Calculated properties

Al(CH3)ClI* on Al-terminated Al3Ta(110) by rev-vdW-DF2 -> shortest bond from adsorbate Al to surface Ta 2.79 Å, shortest bond from adsorbate Al to surface Al 2.95 Å, shortest bond from adsorbate Cl to surface Al 2.35 Å, shortest bond from adsorbate I to surface Al 2.74 Å, Al-C bond length within the adsorbate 1.98 Å, C-H bond length within the adsorbate 1.10 Å